First-principles data

gaseous Ir(SiHCl2)Cl2
functional: ωB97M-V//ωB97X-D3(BJ)
remark: the singlet is spin-contaminated, so the true gap may be twice this; strong spin-orbit coupling is left out
singlet energy relative to the triplet: 20.2 kJ/mol

gaseous Ir(SiH2Cl)Cl4
functional: PBE0-D3(BJ)//ωB97X-D3(BJ)
remark: the singlet is spin-contaminated, so the true gap may be twice this; a species has a lower, rearranged form; strong spin-orbit coupling is left out
singlet energy relative to the triplet: 19.2 kJ/mol

gaseous Pt(CH3O)3F3
functional: PBE0-D3(BJ)//ωB97X-D3(BJ)
remark: the singlet is spin-contaminated, so the true gap may be twice this; strong spin-orbit coupling is left out
singlet energy relative to the triplet: 7.6 kJ/mol

gaseous IrOCl(CO)2
functional: ωB97M-V//ωB97X-D3(BJ)
remark: a ground state's spin is unsure; strong spin-orbit coupling is left out
singlet energy relative to the triplet: 20.2 kJ/mol

gaseous Ni(CH3)2
functional: ωB97M-V//ωB97X-D3(BJ)
remark: a ground state's spin is unsure
singlet energy relative to the triplet: 3.8 kJ/mol

gaseous Mo(NH2)3Cl
functional: r2SCAN-D4//ωB97X-D3(BJ)
singlet energy relative to the triplet: 30.3 kJ/mol

gaseous Mo(NH2)2Cl2
functional: ωB97M-V//ωB97X-D3(BJ)
singlet energy relative to the triplet: 17.9 kJ/mol